DFT results

NaK2Rb2F5 [No. 12] / AM05 / theoretical E_gap: 5.98 eV
B4NP2As [No. 8] / r²SCAN / density: 3.811 g/cm^3 / average nearest-neighbor distance: 1.797 Å / lattice constant a: 10.22 Å / unit-cell parameter b: 3.114 Å / unit-cell edge length c: 5.395 Å / interaxial angle β in the conventional cell: 99.95 degrees